Calculated properties

An ordered monolayer of the phosphonic acid C18H39O3P (R-PO(OH)2 → RPO3H* + ½ H2, R = octadecyl) on adsorbate-free Cu(100) surface was studied in rev-vdW-DF2 (remark: this kind of calculation missed its lab check; at one density or more, a proton has passed between the heads, so the equation gives their average form), where its molecular areal density of lowest energy per molecule (candidates 3.94, 4.51 and 5.26) equals 4.51 molecules/nm².